crystal & symmetry & system & theory & remark & defect formation enthalpy ΔHf [eV] \\
\hline
Ac₂NOCl & #156 & neutral N interstitial, 30-atom supercell, elemental reference states & GAM & doubtful: it includes the strain energy of another functional's geometry & 1.76 \\
Sc₆O₅ & #12 & neutral vacant O site (site 3 of 3), supercell size: 33 atoms, chemical potential limit: O-rich & r2SCAN+rVV10 & - & 6.37 \\
SrIr2B2 & Fddd & neutral Sr vacancy, 30-atom cell, from the pure elements & PET-OMat-S (machine-learned potential) & - & 2.78 \\
Ga₅AlAs₂Sb₄ & #8 & neutral H interstitial, 36-atom supercell, elemental reference states & SevenNet-l3i5 (machine-learned potential) & - & 1.25 \\
ordered Mg₁.₅Zn₀.₅In & #123 & neutral Mg antisite on the In site, 24-atom supercell, elemental reference states & r2SCAN+D3(BJ) & doubtful: it includes the strain energy of another functional's geometry & 0.12 \\
Sc₃PdAg₂ & #123 & neutral vacant Sc site (14-fold site), 24-atom supercell, elemental reference states & PET-MAD-S 1.6 (machine-learned potential) & - & 1.93 \\
Sr₃Pd₇Si₂ & #12 & neutral vacant Pd site (6-fold site), 36-atom supercell, elemental reference states & DFT (PBEsol) & - & 1.99 \\
W₂Mo₃S₆Se₄ & #8 & neutral vacant Mo site (site 1 of 3), 30-atom supercell, elemental reference states & HSE06+D3(BJ) & doubtful: it includes the strain energy of another functional's geometry & 7.40 \\
ordered GeSe₀.₂₅Te₀.₇₅ & #6 & neutral Se antisite on the Te site (site 1 of 2), 32-atom supercell, elemental reference states & PET-OMat-S (machine-learned potential) & - & -0.21 \\
Y₂Ru₃CoSi₄ & #115 & neutral Y interstitial, 30-atom supercell, elemental reference states & DFT (PBEsol) & - & 5.50 \\
NaLuPd₆O₈ & #200 & neutral vacant Pd site, 32-atom supercell, elemental reference states & r2SCAN+D3(BJ)-ATM & - & 1.47 \\
Ni6BSi2 & P31m & neutral Ni-on-Si antisite, 27-atom cell, from the pure elements & r2SCAN meta-GGA & - & 2.00 \\
Al2S3 & C2/m & neutral Al-on-S antisite (site 3 of 3), 60-atom cell, Al-rich & DFT-LDA & doubtful: it includes the strain energy of another functional's geometry & 2.04 \\
Y2Sc2GaN5 & R-3m & neutral N vacancy (next to 6 Y), 30-atom cell, from the pure elements & HSE06 hybrid DFT & doubtful: it includes the strain energy of another functional's geometry & 4.08 \\
Zr2Pd9Ge & P4/mmm & neutral Zr-on-Pd antisite (site 4 of 4), 24-atom cell, from the pure elements & SevenNet-0 (machine-learned potential) & - & -0.49 \\
Mg₄GaSn₃ & #123 & neutral vacant Sn site (site 1 of 2), 32-atom supercell, elemental reference states & HSE06 hybrid DFT & doubtful: it includes the strain energy of another functional's geometry & 0.27 \\
CuSnBi & #216 & neutral Bi antisite on the Sn site, 24-atom supercell, elemental reference states & r2SCAN meta-GGA & - & 0.19 \\
LuNi₄Cd & #216 & neutral He interstitial, 24-atom supercell, elemental reference states & r2SCAN+rVV10 & - & 3.76 \\
Sr₂Cu₄GeAs₃ & #115 & neutral vacant As site (5-fold site), 30-atom supercell, elemental reference states & r2SCAN meta-GGA & - & 3.04 \\
Ba₂Mg₃Ag & #166 & neutral vacant Mg site, 24-atom supercell, elemental reference states & DFT (PBEsol) & - & 0.82 \\
gold(I) iodide & #12 & neutral vacant Au site (site 2 of 2), supercell size: 32 atoms, chemical potential limit: I-rich & HSE06+D3(BJ) & doubtful: it includes the strain energy of another functional's geometry & 0.20 \\
cotunnite-type calcium fluoride & - & neutral F interstitial, supercell size: 48 atoms, chemical potential limit: Ca-rich & HSE06 hybrid DFT & - & 7.54 \\
Sc₄As₃S & #65 & neutral vacant S site, 32-atom supercell, elemental reference states & optB88-vdW & doubtful: it includes the strain energy of another functional's geometry & 5.02 \\
Sr₂IrGaO₆ & #12 & neutral O interstitial, 30-atom supercell, elemental reference states & vdW-DF2 & doubtful: it includes the strain energy of another functional's geometry & 2.57 \\